Crystal; Space group; Case; Method; Remark; Result
ZnBa2TeO6; C2/m, #12; -; r²SCANh; -; net magnetic moment 0.00 μB/atom
GaNbOs2; Fm-3m, #225; -; r²SCAN; -; bulk modulus 280 GPa
Ba3As2P; P-62m; -; r²SCAN's bands fitted to HSE06's (with spin-orbit coupling); -; band gap of the bands used, in HSE06 with spin-orbit coupling 0.91 eV
In4S; I4/m, #87; -; r²SCAN+rVV10, with independent particles; -; "film's extinction coefficient k at 193 nm 1.94; film's refractive index n at 193 nm 0.58"
Ba3TaNb4O15; P4/mbm; -; r²SCAN; -; "density 6.28 g/cm³; energy above competing phases 0 meV/atom; cohesive energy 6.74 eV/atom; states at Fermi level 0.08 per eV per atom"
Bi2LaLi3; P-3m1, #164; -; HSE06; -; formation energy -0.89 eV/atom
CuAsTe; Pnma; wavelength: 2500, thickness: 10; r²SCAN+rVV10, for the best-conducting or the mean polarisation; above a zero of ε1 at 0.35 eV that is too damped to count; energy of the lowest plasmon for the best-conducting or the mean polarisation 16.44 eV
Al2BeSiN4; Pmn21, #31; (100) surface plane; r²SCAN; -; surface energy 2.47 J/m2
PHS2; Pna21; -; r²SCAN; -; net magnetic moment 0.00 μB/atom
NaAs; P212121; -; r²SCAN; -; calculated band gap 0.87 eV
CaSr3O4; Imm2, #44; -; HSE06; -; calculated band gap 4.07 eV
Na3PO4 (trisodium phosphate); Pmn21, #31; (110) surface plane; r²SCAN+rVV10; -; surface energy 0.50 J/m2
Fe4NbZr; F-43m, #216; -; r²SCAN; -; bulk modulus 151 GPa
ScGd3O6; Cmc21, #36; -; r²SCAN+rVV10; -; "density 7.31 g/cm³; energy above competing phases 56 meV/atom; cohesive energy 7.18 eV/atom"
MgPo; F-43m; -; r²SCAN+rVV10; -; volume 36.2 Å³/atom
orthorhombic palladium disulfide; Pbca, #61; -; r²SCAN+rVV10; -; "barrier to sliding 6.89 meV/Å²; barrier to sliding, at the harder gap if there are two 6.89 meV/Å²"